DFT results

compound, system, method, remark, result
dissociative electron attachment to gas-phase GeH2(THF) yielding H⁻ and GeH(THF), thf: tetrahydrofuran, r2SCAN-D4//ωB97X-D3(BJ), not checked against measurements, 0 K thermochemical threshold energy 2.26 eV
MoF6 on a fluorinated monoclinic HfO2(001) slab with 7.6 F in bridging sites per nm², "coverage 0.95 per nm², reacted: split into MoF5 (on Hf and O) and F (on Hf), 1 Mo-F bond opened", HSE06-D3//r2SCAN+rVV10, "not checked against measurements; one of several forms of this termination; the surface is metastable, as it has a lower form; other products may be lower", "reactive chemisorption energy, gas-phase reference (negative = exothermic) -1.77 eV"